Crystal, Case, Method, Remark, Result
amorphous GaZnO_x (Ga/Zn = 5/1), "Ga atom (bonded to 5 O; to 4 O without the defect; 2.47 Å from the defect) at interstitial H (charge +1; as a hydroxyl; nearest metals Ga at 2.3 Å, Ga at 2.4 Å, Ga at 2.5 Å, Ga at 2.5 Å and Ga at 3.1 Å)", DFT (r2SCAN), "not checked against measurements; a learned potential made the glass; without the cell's charged background, about 0.2 eV higher per unit of positive charge; with the core hole its sign may differ", "initial-state contribution to the Ga 1s binding energy shift from the average over Ga atoms in the defect-free film 0.19 eV; Ga 1s binding energy shift in the initial-state approximation, relative to the same atom without the defect 0.22 eV"
amorphous SiO2 surface carrying 4.1 × 10¹⁴ OH/cm², "band of the O-H stretch of hydrogen-bonded OH bonded to Si (the higher in wavenumber of 2 such; one mode per cell) at the reacting site before the step O-H* + SiH3(NiPr2) → O-SiH3* + HNiPr2, computational cell 1.5 nm² in area", DFT (PBEsol), "one small patch, and a learned potential made the glass", average length of the stretching bonds 0.994 Å
the gas-phase ion-pair formation e⁻ + iPr-amd → (CH3)2CHNC(CH3)N⁻ + iPr⁺ + e⁻, "parent molecule: the neutral radical of the N,N'-diisopropylacetamidinato ligand", B2GP-PLYP-D3(BJ)//ωB97X-D3(BJ), not checked against measurements, "Eth (thermochemical, 0 K) 8.47 eV"
amorphous InGaZnO4 quenched at 270 K/ps, "O atom (bonded to 1 In, 2 Ga and 1 Zn; to 1 In and 2 Ga without the defect; 2.51 Å from the defect) at interstitial H (charge -1; as H on metal; nearest metals Ga at 1.6 Å, Ga at 2.2 Å, In at 2.2 Å, Ga at 2.8 Å and Zn at 3.0 Å)", LAK on r²SCAN geometries, such values missed their lab check; a learned potential made the glass; usually not the lowest form at this charge, C_Q (e²qQ/h) of ¹⁷O -2.25 MHz
N on S's site beside N on S's site in the same plane in free-standing monolayer 2H-MoS2, -, hybrid DFT (HSE06), not checked against measurements, neutral formation energy from N2 gas and α-S 4.39 eV
substitutional Y_Hf defect at the (010) 180° domain wall of Pca2_1 HfO2, "with the tetragonal pattern kept and the polar layers in register, at -1% biaxial strain across the polar axis, charge -1, defect at (0, 0, 0) of the non-polar parent's cell, one defect per 53 Å² of wall, wall moving with oxygen staying in its cation tetrahedron", LDA on r²SCAN+rVV10 geometries, "not checked against measurements; uncorrected for its images' field, which can attract the wall", "highest overall energy barrier for domain-wall motion past the defect in the easier direction 0.431 eV; ΔE_barrier for the DW to pass the defect, overall, harder direction 0.634 eV"
substitutional Cl at the O site in a-InGaZnO with In:Ga:Zn = 4:2:3, "at the position of a host O atom formerly bound to In (2.07 Å), In (2.10 Å) and In (2.17 Å)", HSE06 (relaxed in HSE06), "a learned potential made the glass; not checked against measurements; one site in one model; the ion has left its site, so it's more like an interstitial near a neutral vacancy", transition level ε(+1/-1) measured down from the CBM -0.70 eV
V_O–F complex near the a-HfO2/a-In2O3 interface, "d_int = 5.4 Å (in a-HfO2, from interface #1)", DFT (r2SCAN), one site in one model; not checked against measurements, energy gain on capture of a free F atom (positive if bound) without change of the charge state +1 7.41 eV
interstitial F at the Σ11 (113)[1-10] symmetric tilt grain boundary in L12 Al3Sc, "most stable interstitial site, one solute atom per 1.11 nm²", DFT (r2SCAN), not checked against measurements, segregation energy relative to an interstitial site in bulk Al3Sc (negative = favourable) -1.33 eV
the Ti vacancy on Si/Ti-terminated C49 TiSi2(001), ideal cut, RPBE + transition-state theory with r²SCAN vibrations, the same calculation in r2SCAN missed its lab check on pure metals' adatoms; a lower path may exist; a lower form of the defect may exist; uses lower magnetic states in which it wasn't relaxed; this ideal face wouldn't be stable in equilibrium, decimal logarithm of the defect diffusivity in cm²/s for surface migration along [100] at 300 °C -20.4
a-In–Ga–Zn–O with cation ratio In:Ga:Zn = 4:1:1, "In atom (neighbours O at 2.11, 2.12, 2.14, 2.19, 2.24 and 2.38 Å; nearest metal In at 3.13 Å; 4.39 Å from the defect) at an O vacancy holding one H (charge 0; as H on metal; the missing O was bonded to 3 In and 1 Zn; nearest metals In at 1.9 Å, Ga at 1.9 Å, In at 2.5 Å, In at 3.0 Å and Zn at 3.0 Å)", LAK on r²SCAN geometries, a learned potential made the glass; the structure isn't a minimum in HSE06; it may ionize in a larger cell; this form is never the stable one in HSE06, spin-up minus spin-down s-electron count in the atomic PAW sphere 0.001 electrons; l = 1 projected spin population in the atom's PAW augmentation sphere 0.000 electrons; on-site d spin population (PAW sphere) 0.000 electrons
"model native oxide of Cu: Cu2O(100), bridging OH coverage 5.6 per nm²", "tricarbonyl(trimethylenemethane)ruthenium adsorbed on a full inhibitor layer of butanethiol (bound by BuSH + OH* → C4H9S* + H2O; 5.6 per nm²), less one molecule per cell,, 1.43 nm² of surface per supercell", transition-state theory on optB88-vdW//r²SCAN+rVV10, not checked against measurements; with estimated vibrations, log10 of the rate constant for non-dissociative desorption in s⁻¹ at 150 °C 10.0; log10 of the rate constant for non-dissociative desorption in s⁻¹ at 250 °C 11.5; log10 of the rate constant for non-dissociative desorption in s⁻¹ at 350 °C 12.4
free-standing (101) slab of polar orthorhombic (Pca21) ZrO2 with 8 cation layers, "polar axis ∥ c, H2O adsorbed on both sides (3 per side per 37 Å² cell), the positive side losing 1 H⁺ per cell to the negative side", LDA on r²SCAN+rVV10 geometries, not checked against measurements; sensitive to the arrangement of H, vacuum-level shift on going from the negatively to the positively polarised face -0.30 eV
"bare cubic TaN(100), distorted", "reaction H2 → H* + H* (with one H going to the surface's N), in-plane cell area 1.54 nm², pressure of the gas 10 Pa", transition-state theory on rev-vdW-DF2//r²SCAN+rVV10, "r2SCAN+rVV10 missed its lab check on barriers; a structure isn't fully relaxed; its electronic state is in doubt; the ideal slab's distortion is peculiar to this cell; the product can fall back, so it assumes a further step that takes 1 s; with estimated vibrations", "log10(r_net / s⁻¹) per site at 150 °C, competing reactions neglected -7.8; log10(r_net / s⁻¹) per site at 250 °C, competing reactions neglected -8.3; log10(r_net / s⁻¹) per site at 350 °C, competing reactions neglected -8.7; log10(r_net / s⁻¹) per site at 450 °C, competing reactions neglected -8.9"
"Pca2₁ HfO2 with 6.25% Sc on cation sites, compensated by vacancies on 1.56% of O sites", "(001) film, -1% biaxial strain, Hf30Sc2O63 SQS cell, single domain, axis 1 = long axis, axis 3 ∥ P (fluorite reference)", DFT (r2SCAN), not checked against measurements, piezoelectric coefficient e33 -0.83 C/m2; piezoelectric coefficient e31 -1.17 C/m2; piezoelectric coefficient e32 -1.31 C/m2; piezoelectric coefficient e15 -0.14 C/m2; piezoelectric coefficient e24 0.68 C/m2
dissociation step SiOC(CF3)(CHC(CF3)(O))(a) → hfac(a) + Si(a) at the (211) face of Ir, hfac: hexafluoroacetylacetonate, r²SCAN+rVV10//rev-vdW-DF2, the same calculation in rev-vdW-DF2 missed its lab check, activation energy from the adsorbed reactant 1.44 eV